{"compound": "monoclinic tungsten titanium silicide W2TiSi3", "space_group": "Cm", "method": "r2SCAN", "density [g/cm³]": 9.511, "mean distance to the nearest neighbour [Å]": 2.540, "lattice constant a [Å]": 9.011, "lattice constant b [Å]": 3.294, "lattice constant c [Å]": 6.071, "β of the conventional cell [°]": 104.5}